Q: What does LDA on r²SCAN+rVV10 geometries give for a free-standing HfO$_2$ slab (parent phase: antipolar orthorhombic Pbca, orientation: (010), cation layers: 6) (pristine surface, indexed using lattice parameters 10.0, 5.2 and 5.0 Å) (remark: not checked against measurements)?
A: The surface energy per unit area (mean of both faces) is 2.03 J/m², the relative energy ΔE referenced to monoclinic P21/c bulk is 561.1 meV per cation, the relative energy of the parent bulk polymorph, referenced to bulk monoclinic P21/c is 28.9 meV per cation and the unsigned vacuum potential jump ΔV$_{vac}$ between opposite faces is 0.00 eV.

Task: estimate the transition-state theory on r²SCAN+rVV10 result for the reaction [C4H9O3P]H* + RuCp2 → [C4H9O3P]Ru(C5H5)* + CpH (RuCp2 = bis(cyclopentadienyl)ruthenium) at a full inhibitor layer of butylphosphonic acid (bound by BuPO3H2 + OH* → PC4H10O3* + H2O; 0.7 per nm²) on methylated amorphous SiO2 (a model of SiOCH), with 2.8 Si-CH3 and 1.4 OH per nm² (1.45 nm² cell, gas at 10 Pa) (remark: not checked against measurements; one patch of a glass that a learned potential made; the slab may have a lower form; with estimated vibrations).
Answer: Arrhenius activation energy referenced to the adsorbed state at 250 °C 2.08 eV, log10(A / s⁻¹) for the reaction from the adsorbed state at 250 °C 12.0, log10 of the forward rate constant from the adsorbed state (s⁻¹) at 250 °C -8.0, log10(k_−1/s⁻¹) for the reverse step at 250 °C 5.7, activation energy from the local Arrhenius slope for gaseous product desorption at 250 °C 1.15 eV and log10 of the pre-exponential factor for product desorption in s⁻¹ at 250 °C 18.6

Q: What does HSE give for a near-interface interstitial H atom in the Al$_2$O$_3$-on-Al$_{0.25}$Ga$_{0.75}$N(0001) stack (in a-Al$_2$O$_3$, 3.8 Å from interface 1 with the Ga face (0001) of Al$_{0.25}$Ga$_{0.75}$N, relaxed with 1 O bond(s) at charge +1 and 2 Al bond(s) at charge -1) (remark: one site in one model; one charge is only metastable; its depth differs with its charge; this method missed its lab check)?
A: The (+1/0) charge transition level above the VBM of Al$_{0.25}$Ga$_{0.75}$N is 4.62 eV, the E$_c$ − E(+1/0), Al$_{0.25}$Ga$_{0.75}$N is -0.90 eV, the ε(+1/0) − E$_{VBM}$, a-Al$_2$O$_3$ is 5.15 eV and the depth of the (+1/0) defect level below the conduction band edge of amorphous Al$_2$O$_3$ is 0.29 eV.

Task: estimate the HSE06 on r²SCAN+rVV10 geometries result for monoclinic ZrO$_2$ (P21/c) (0% biaxial strain relative to the polar phase's (001) plane, lowest-energy orientation for this phase) (remark: not checked against measurements).
Answer: energy difference from the polar Pca2_1 film, E − E$_{film}$(Pca2_1) -52.7 meV per formula unit

Task: estimate the optB88-vdW//r²SCAN+rVV10 result for the reaction N-[C3H7Cl2Si]* + Hf(NMe2)4 → N-Hf(NMe2)3* + [C3H7Cl2Si]NMe2 (Hf(NMe2)4 = tetrakis(dimethylamido)hafnium) at a full inhibitor layer of trichloro(propyl)silane (bound by Si(nPr)Cl3 + H* → SiC3H7Cl2* + HCl; 2.6 per nm²), less one molecule per cell, on amorphous Si3N4 with 4.3 NH2 and 4.3 NH per nm² (1.16 nm² cell) (remark: not checked against measurements; a higher saddle may lie on the way; from a constrained structure, not a true saddle; its edge-sharing tetrahedra may be unusually reactive; one patch of a glass that a learned potential made; the slab has a lower form).
Answer: transition-state energy relative to the separated reactants 2.05 eV and transition-state energy relative to the adsorbed state 2.92 eV

Q: What does r²SCAN+rVV10 on rev-vdW-DF2 geometries give for an ordered monolayer of the phosphonic acid C8H19O3P (R-PO(OH)2 → RPO3* + H2, R = octyl) on pristine (110) facet of Mo (remark: this kind of calculation missed its lab check)?
A: The surface coverage that minimizes the energy per molecule (out of 3.58, 4.09 and 4.77) is 3.58 molecules/nm².

Q: What does r²SCAN ΔSCF on r²SCAN+rVV10 geometries give for a surface Ga atom (bonded to 4 O, and to O of the adsorbate; 2.2 Å below the adsorbate-free surface's top heavy atom) beside intact adsorbed RuO4 on bare a-InGaZnO$_4$ (surface coverage 0.86 nm⁻²) (remark: its lab check passed, but had no case like this; one small patch, and a learned potential made the glass)?
A: The Ga 2p3/2 BE shift from the substrate signal is 0.57 eV, the Ga 2p3/2 initial-state shift vs. the substrate line is 0.37 eV and the final-state relaxation term in BE(Ga 2p3/2) − BE(substrate Ga 2p3/2) is 0.20 eV.

Task: estimate the PBE0-D3(BJ)//ωB97X-D3(BJ) result for the gas-phase dissociative ionization e⁻ + AlMe2F → AlMe2 + F⁺ + 2 e⁻ (remark: not checked against measurements).
Answer: 0 K thermochemical threshold energy 24.09 eV

Q: What does B2GP-PLYP-D3(BJ)//ωB97X-D3(BJ) give for the gas-phase dissociative electron attachment e⁻ + CrO2Me2 → Cr(O)Me2⁻ + O (remark: not checked against measurements; the double hybrid and the other functionals disagree)?
A: The 0 K thermochemical threshold energy is 5.01 eV.

Q: What does harmonic transition-state theory on RPBE//rev-vdW-DF2 give for the reaction SiH$_3$SiH* → SiH$_3$* + SiH* on Ni-terminated δ-Ni$_2$Si(100) (axes b < a < c)?
A: The log₁₀ of the forward rate constant k$_f$ (s⁻¹) at 200 °C is 9.7, the log₁₀ of the forward rate constant k$_f$ (s⁻¹) at 300 °C is 10.2, the log₁₀ of the forward rate constant k$_f$ (s⁻¹) at 400 °C is 10.5 and the log10 of the reverse rate coefficient in s⁻¹ per surface site at 300 °C, for unit coverages of the reacting species is 7.0.

Task: estimate the r²SCAN-D4//ωB97X-D3(BJ) result for AlH$_3$⁺ + AlH$_3$⁻ pair formation from an isolated [AlH$_3$]2 molecule under electron impact (remark: not checked against measurements).
Answer: 0 K thermochemical threshold energy 11.19 eV

Task: estimate the GGA-PBEsol result for rocksalt-structured AlN with substitutional Ga at a cation fraction of 50% (0 GPa, Al$_{24}$Ga$_{24}$N$_{48}$ quasirandom supercell, single configuration) (remark: the same calculation in HSE06 missed its lab check).
Answer: computed energy band gap (counting any defect levels) 1.95 eV

Q: What does transition-state theory on ωB97M-V//PBE0-D3(BJ) give for the gas-phase reaction SiH2(NEt2)2 → SiH(NEt2) + HNEt2 (remark: not checked against measurements)?
A: The log10(k∞/s⁻¹) at 200 °C is -18.5, the log10(k∞/s⁻¹) at 300 °C is -12.9 and the log10(k∞/s⁻¹) at 400 °C is -9.1.

Q: What does detailed balance with unit sticking on r²SCAN+rVV10//rev-vdW-DF2 give for SiI$_3$CH$_3$ adsorbed on Si-terminated PtSi(011) (axes b < a < c) (remark: the same calculation in rev-vdW-DF2 missed its lab check on binding energies)?
A: The lg(k$_{des}$/s⁻¹) at T = 200 °C is 10.0, the lg(k$_{des}$/s⁻¹) at T = 300 °C is 11.2 and the lg(k$_{des}$/s⁻¹) at T = 400 °C is 12.0.

Task: estimate the transition-state theory on ωB97M-V//r²SCAN+rVV10 result for the reaction Hf(OiPr)4 → Hf(OiPr)3* + OiPr* (Hf(OiPr)4 = tetraisopropoxohafnium) on amorphous Ta$_2$O$_5$ surface with an OH density of 4.7 nm⁻² (1.27 nm² supercell, gas pressure 10 Pa) (remark: r2SCAN+rVV10 missed its lab check on sticking probabilities; crowded by its periodic images; one patch of a glass that a learned potential made; the adsorbed molecule has a nearly broken bond; the product can fall back, so it assumes a further step that takes 1 s; the saddle may be that of another motion; the slab has a lower form; with estimated vibrations).
Answer: log10 of the net turnover frequency in s⁻¹ at 150 °C, neglecting competing reactions 1.6, log10 of the net turnover frequency in s⁻¹ at 250 °C, neglecting competing reactions 3.3, log10 of the net turnover frequency in s⁻¹ at 350 °C, neglecting competing reactions 3.2 and log10 of the net turnover frequency in s⁻¹ at 450 °C, neglecting competing reactions 3.0

Q: What does LAK on r²SCAN geometries give for an In atom (bonded to 5 O; 2.60 Å from the defect) at interstitial H (charge +1; as a hydroxyl; nearest metals In at 2.4 Å, In at 2.6 Å, Ga at 2.7 Å, In at 3.1 Å and In at 3.3 Å) in amorphous indium gallium zinc oxide with an atomic ratio of In:Ga:Zn = 2:2:1 (remark: such values missed their lab check, which had only other elements; a learned potential made the glass; includes a lasting rearrangement of the glass)?
A: The C_Q(¹¹⁵In) is 219 MHz.